formula  system  functional  theoretical E_g [eV]
Ni5 Si1  (010) surface slab, thickness ≈ 11 Å, Cu substituted for the outermost Ni  LDA  0.0